Computed values

formula	space group	system	method	remark	result
C48H20Cl4	P-1	-	HSE06+D3(BJ)	-	calculated E_g (direct) 2.770 eV
NbMo₅	Cmmm	-	HSEsol+SOC	-	average volume per atom 15.5 Å³/atom
Mg₂SiGeP₂As₂	C2	C2 configuration, 67% heteroatomic pairs	HSE06	-	calculated electronic band gap 2.00 eV
Nb₃Ti₂Mo₂	R3̄m	-	RPA@r2SCAN	-	ΔE_f -0.03 eV/atom
Cu₂ZnGeSTe₃	Cm	biaxially strained by +2.4% in the (001) plane	BLYP	-	DOS near E_F (about ±0.2 eV) 0.069 states/eV per atom
AuCl3	P21/c	-	evGW@r2SCAN	-	lowest photon energy hν with α ≥ 10 μm⁻¹ 4.267 eV; reflectance at 589 nm 12.08 %; RI at 589 nm 2.066; extinction coefficient at 589 nm 0.000; RI at 193 nm 2.862; extinction coefficient at 193 nm 0.888
Ti₂Ru₄Ni₂Al₃Si	I4mm	biaxially strained by -1% in the (001) plane	r²SCAN	-	average volume per atom 12.9 Å³/atom
VFeCoAg	Pmmm	-	WC	doubtful	magnetic moment per atom 0.23 μB/atom
Sr₃ZrTiRuO₉	Amm2	-	GGA-PBEsol	-	magnetic moment per atom 0.10 μB/atom
Sc₂In₂Al₃Sb₇	Cm	-	HSE06	-	calculated electronic band gap 0.00 eV
LaCeCu₂Si₂	P6̄m2	-	GGA-PBEsol	-	magnetic moment per atom 0.11 μB/atom
Ac2OH4	R-3m	-	DSH	-	calculated E_g (direct) 4.544 eV